Calculated properties

TaTiP2 [Pc, monoclinic] was studied in SOGGA (remark: doubtful: it includes the strain energy of another functional's geometry), where its enthalpy of mixing ΔH_mix from the I41md end members TiP and TaP equals -0.264 meV atom⁻¹.